First-principles data

Na<sub>5</sub>Er<sub>4</sub>Si<sub>4</sub>O<sub>16</sub>F in I-4, at 300 K by r²SCAN → frequency below which heat is carried (50%) 54 cm-1, frequency below which heat is carried (90%) 196 cm-1